Computed values

1. InGaZnO₄ (amorphous), O atom (bonded to 2 Ga and 1 Zn; 2.85 Å from the defect) at interstitial H (charge +1; as a hydroxyl; nearest metals In at 2.4 Å, Zn at 2.5 Å, Zn at 2.6 Å, In at 2.6 Å and Ga at 2.7 Å): HSE06 on r2SCAN geometries (remark: such values missed their lab check; a learned potential made the glass) nuclear quadrupole coupling constant C_Q of ¹⁷O 5.47 MHz